DFT results

When Si2H6 adsorbed on fluorinated monoclinic HfO2(001), with 7.6 bridging F per nm² (coverage 0.95 per nm², intact) is calculated with r2SCAN+rVV10 (remark: one of several forms of this termination; the surface is metastable, as it has a lower form), the shortest interfacial H-Hf bond, adsorbate H to substrate Hf is 2.24 Å, the maximum change in Si–H bond length upon adsorption is 0.021 Å and the largest adsorption-induced change in Si-Si bond length is 0.005 Å.